First-principles data

We ran PET-OMat-S (machine-learned potential) on Ir2MnCe2 (space group C2/m) and found that its θ_D from elastic constants is 126.9 K.
We ran DFT (PBEsol) on Zn4Ru2Lu3 (space group C2/m) (at the lattice parameters of La3Ru2Zn4) and found that its θ_D from elastic constants is 172.8 K.
We ran r2SCAN meta-GGA on InCrGaF6 (space group C2) and found that its θ_D from elastic constants is 223.2 K.
We ran DFT (PBEsol) on AlIn7N8 (space group Amm2) and found that its θ_D from elastic constants is 400.6 K.
We ran r2SCAN meta-GGA on Sn2Cu3Ni3 (space group Pmmm) and found that its θ_D from elastic constants is 314.7 K.
When ZnAg2Sm (space group R-3m) is calculated with MACE-MPA-0 (machine-learned potential) (remark: doubtful: it relaxed to a cell whose proportions differ from the given one's by over 8%), the θ_D from elastic constants is 196.3 K.
When LaHfP2 (space group R-3m) is calculated with r2SCAN meta-GGA, the θ_D from elastic constants is 362.0 K.
We ran Stillinger-Weber (force field) on CdHg2Zn2Se5 (space group R3m) (R3m order with 12% unlike pairs) and found that its θ_D from elastic constants is 214.6 K.